Calculated properties

Q: What does r2SCAN+U+rVV10 give for RbKCo₂Br₈ [#1]?
A: The calculated band gap is 1.2 eV.

Task: estimate the HSE06 result for cesium hexabromotungstate(IV) [#225].
Answer: calculated band gap 1.3 eV

Q: What does HSE06 give for Fe₂Co₄Ga₂C [#139]?
A: The calculated band gap is 0.0 eV.

Task: estimate the HSE06 result for Tl₂PbZrSe₄ [#15].
Answer: calculated band gap 1.1 eV

Task: estimate the r2SCAN+rVV10 result for RbTiSe₂S [#2].
Answer: calculated band gap 0.7 eV

Q: What does HSE06 give for CrFe₃Al₂ [#65]?
A: The calculated band gap is 0.0 eV.

Q: What does r²SCAN give for La₂CuZnAl₆ [#99]?
A: The calculated band gap is 0.0 eV.

Task: estimate the HSE06 result for Na₂Li₂MnO₄ [#12].
Answer: calculated band gap 2.9 eV

Task: estimate the r2SCAN+rVV10 result for Tl₂AgScCl₆ [#148].
Answer: calculated band gap 3.4 eV

Task: estimate the r²SCAN result for Ca₅Cu₂ [#15].
Answer: calculated band gap 0.0 eV

Q: What does HSE06 give for NiVTe2 [Pmna]?
A: The calculated band gap is 0.3 eV.

Q: What does HSE06 give for C₁₂H₂₀S₆ [#88]?
A: The calculated band gap is 4.7 eV.

Q: What does HSE06 give for Sr₅(AsO₄)₃Cl [#176]?
A: The calculated band gap is 6.0 eV.

Q: What does HSE06 give for Sr₂GeTe₄ [#40]?
A: The calculated band gap is 1.2 eV.

Task: estimate the HSE06 result for Na₈CmSi₆O₁₈ [#166].
Answer: calculated band gap 1.4 eV

Task: estimate the HSE06 result for Rb₄Cu₂BiAs [#38].
Answer: calculated band gap 1.4 eV